compound, case, method, remark, minimum Pt–Pt distance within the cluster [angstrom], closest contact with a surface H atom [angstrom], net Bader charge of the cluster [e], sum of the Hirshfeld spin moments of the cluster atoms [μ_B], adhesion energy relative to the free cluster frozen in its supported geometry (positive = bound) [eV]
4-atom Pt cluster on θ-TaN(0001) with a full layer of NH in the sites of the next N, lowest-energy flat-lying configuration, DFT-PBEsol, a lower flat form between the capping groups may have been missed; an idealized termination, 2.45, 2.00, -0.59, 1.6, 1.71